Computed values

Q: What does HSE06 on r²SCAN+rVV10 geometries give for a substrate-free TiO₂ film (tetragonal rutile, P42/mnm) with (100) orientation and 8 layers of cations (before adsorption) (remark: not checked against measurements; these methods wrongly put other TiO2 phases below rutile)?
A: The ΔE vs. bulk rutile (P42/mnm) is 162.0 meV per cation.